DFT results

According to PET-MAD-S 1.6 (machine-learned potential), tetragonal CdPbSeTe [P4/nmm, #129] (remark: without LO-TO splitting) has a highest phonon wavenumber at q = 0 (without LO–TO splitting) of 190 cm^-1.
According to rVV10, C8H10Se4 [P21] (remark: without LO-TO splitting) has a highest phonon wavenumber at q = 0 (without LO–TO splitting) of 3063 cm^-1.
According to PET-OMat-S (machine-learned potential), Sn7S5Se2 [R-3m] (remark: without LO-TO splitting) has a highest phonon wavenumber at q = 0 (without LO–TO splitting) of 216 cm^-1.
At the PBEsol level, orthorhombic Sr4AuAg3 [Pmm2, #25] (remark: doubtful: it relaxed to a cell whose proportions differ from the given one's by over 8%; without LO-TO splitting) shows a highest phonon wavenumber at q = 0 (without LO–TO splitting) of 128 cm^-1.
According to PET-OMat-S (machine-learned potential), tetragonal MgSc3Cu2 [P4/mmm, #123] (remark: without LO-TO splitting) has a highest phonon wavenumber at q = 0 (without LO–TO splitting) of 246 cm^-1.
According to PET-MAD-S 1.6 (machine-learned potential), rhombohedral In5GaAlSb7 [R3m, #160] (remark: without LO-TO splitting) has a highest phonon wavenumber at q = 0 (without LO–TO splitting) of 182 cm^-1.
According to PBEsol, HfIrCu [Cmcm] (remark: without LO-TO splitting) has a highest phonon wavenumber at q = 0 (without LO–TO splitting) of 240 cm^-1.
According to MACE-MPA-0 (machine-learned potential), tetragonal FeIr4In3 [P4/mmm, #123] (remark: without LO-TO splitting) has a highest phonon wavenumber at q = 0 (without LO–TO splitting) of 199 cm^-1.
According to MACE-MPA-0 (machine-learned potential), hexagonal Ta3Co2Cu3 [P-62m, #189] (remark: without LO-TO splitting) has a highest phonon wavenumber at q = 0 (without LO–TO splitting) of 231 cm^-1.
At the PBEsol level, triclinic Ca2CrAs3 [P-1, #2] (remark: without LO-TO splitting) shows a highest phonon wavenumber at q = 0 (without LO–TO splitting) of 359 cm^-1.
According to PET-OMat-S (machine-learned potential), orthorhombic PrBiSe3 [Cmcm, #63] (remark: without LO-TO splitting) has a highest phonon wavenumber at q = 0 (without LO–TO splitting) of 179 cm^-1.
At the rev-vdW-DF2 level, rhombohedral In2S2Se [R-3m, #166] (remark: without LO-TO splitting) shows a highest phonon wavenumber at q = 0 (without LO–TO splitting) of 273 cm^-1.